Calculated properties

A Ga atom (bonded to 5 O; 2.96 Å from the defect) at interstitial H (charge -1; as H on metal; nearest metals In at 1.8 Å, In at 2.0 Å, In at 3.0 Å, Ga at 3.0 Å and Zn at 3.2 Å) in amorphous In-Ga-Zn oxide (In:Ga:Zn = 2:1:2) was studied in LAK on r2SCAN geometries (remark: such values missed their lab check; a learned potential made the glass; usually not the lowest form at this charge), where its quadrupole coupling C_Q of ⁷¹Ga equals 26.1 MHz.
A surface Hf atom (bonded to 7 O; 2.6 Å below the adsorbate-free surface's top heavy atom) beside intact adsorbed Sn(NMe2)4 on amorphous HfO2 with 6.7 OH per nm² (coverage 0.84 per nm²) was studied in r2SCAN+rVV10 (remark: one small patch, and a learned potential made the glass; at best metastable, as a reacted form is lower; a bond of the surface opens), where its shortest bond length Hf-O equals 1.98 Å and its longest bond length Hf-O equals 2.61 Å.
WF* → W* + F* on W(110) was studied in rev-vdW-DF2 (remark: this method puts whole depositions too far uphill), where its reaction energy (each species adsorbed separately) equals 0.62 eV.
Sc-for-Al substitution at the (10-10) 180° domain wall of wurtzite-structure AlN (IDB* (zigzag), biaxial (0001) strain of +2%, defect charge state 0, areal density on the wall 1/(93 Å²)) was studied in HSE06 on r2SCAN+rVV10 geometries (remark: not checked against measurements), where its binding energy to the wall (positive if they attract) equals 0.133 eV and its size of its energy difference between the two domains equals 0.000 eV.
Within RPBE, 5-atom aluminum cluster on the (111) surface of silver (before reaction with the surface) (remark: the same calculation in r2SCAN+rVV10 missed its lab check) is found to have an energy of the heaped or upright form less the flat-lying form of 0.45 eV.
gaseous MoCl2(PMe3)2 (name: dichlorobis(trimethylphosphine)molybdenum) was studied in ωB97M-V without VV10//ωB97X-D3(BJ) (remark: a ground state's spin is unsure), where its dipole moment equals 0.01 D.
Within ωB97X-D3(BJ), gaseous GaMe(OSiH3) (name: methyl(siloxo)gallium) is found to have a Hirshfeld charge on the Ga atom of 0.43 e, a Hirshfeld charge on the methyl ligand of -0.10 e, a Hirshfeld charge on the siloxo ligand of -0.33 e, a Hirshfeld spin population on the Ga atom of 0.69, a Hirshfeld spin population on the methyl ligand of 0.21 and a Hirshfeld spin population on the siloxo ligand of 0.10.
Al3Ni2La5 [Cmcm, #63] (r2SCAN-relaxed structure, b < c < a) was studied in r2SCAN + spin-orbit coupling + Boltzmann transport with a constant mean free path (remark: the same calculation in r2SCAN missed its lab check; the mean Hall coefficient's sign depends on the scattering that is assumed), where its ordinary weak-field Hall coefficient at 295 K (negative if electron-like) (field along a) equals 4.59 ×10⁻¹⁰ m³/C, its ordinary weak-field Hall coefficient at 295 K (negative if electron-like) (field along b) equals -1.65 ×10⁻¹⁰ m³/C, its ordinary weak-field Hall coefficient at 295 K (negative if electron-like) (field along c) equals 3.93 ×10⁻¹⁰ m³/C and its ordinary weak-field Hall coefficient at 295 K (negative if electron-like) (averaged over directions) equals 2.29 ×10⁻¹⁰ m³/C.
gaseous TiCp2(OMe)2 was studied in PBE0-D3(BJ), where its shortest Ti-C distance (centre to ligand) equals 2.417 Å, its longest Ti-C distance (centre to ligand) equals 2.430 Å, its Ti-O distance (centre to ligand) equals 1.861 Å, its intrinsic atomic orbital charge on the central Ti equals 1.38 e and its Bader charge on the central Ti equals 2.05 e.
CH2C(O)O* → CHC(O)O* + H* on Ru(10-15) was studied in r2SCAN+rVV10//rev-vdW-DF2 (remark: the same calculation in rev-vdW-DF2 missed its lab check), where its activation barrier from the adsorbed reactant equals 0.55 eV.
Within PBEsol ΔSCF on HSE06 geometries, a Si atom (bonded to 1 O at 1.64 Å and 3 Si at 2.33 to 2.35 Å; 3.0 Å from the defect's centre; 2.4 Å into the Si from the interface) at a regular Si-Si bond with added H (charge -1; 0.5 Å into the Si from the interface) in a stack of Si(001)–SiO2 interface model 3 (remark: atoms' shifts narrowly missed their lab check; one small model of the interface; the passivant doesn't stay bonded at the defect; the named bond stays whole, and another breaks; the frozen core made Si's shifts 12% too large in test molecules) is found to have a core-level Si 2p binding-energy shift (relative to the mean line inside the Si without the defect) of 0.18 eV, an initial-state part of the Si 2p shift (relative to the mean line inside the Si without the defect) of -0.18 eV and a final-state (screening) part of the Si 2p shift (relative to the mean line inside the Si without the defect) of 0.36 eV.
Within B2GP-PLYP-D3(BJ)//ωB97X-D3(BJ), the dissociation of an isolated SnBr4 molecule into SnBr3 and Br⁻ upon capture of a free electron (remark: not checked against measurements) is found to have a thermochemical threshold energy at 0 K of -0.31 eV.